DFT results

r2SCAN predicts that ruthenium incorporated on the aluminum sublattice (RuAl) in zinc-blende aluminum monophosphide (defect charge of +1) has an on-site IFC of Ru (isotropic) of 18.0 eV/Å².
HSE06 predicts that ruthenium in an interstitial position (Ru_i) in elemental silicon (neutral charge state, spin magnetic moment 2 μ_B) (remark: from a small supercell, whose images affect the defect strongly) has an on-site IFC of Ru (isotropic) of 7.0 eV/Å².